DFT results

r2SCAN predicts that Ca2GeO6Sn (space group I4/m, No. 87) (remark: doubtful) has a hole mass (harmonic mean over directions) of 1.648 m_e.

MS-PBEl predicts that Co4AuGa5 (space group P4/mmm) has a density of states within about 0.2 eV of the Fermi level of 0.424 states/eV per atom, a spin polarisation near the Fermi level of 26.87 % and a largest spin moment on one atom of 0.664 μB.

MN15 predicts that Ba2F2Li2STe (space group P4mm, No. 99) has a calculated band gap of 4.56 eV.

PBEsol+D4 gives AuCs2H5 (space group I4mm, No. 107) ((001) biaxial strain, ε = -2%) a calculated band gap of 1.15 eV.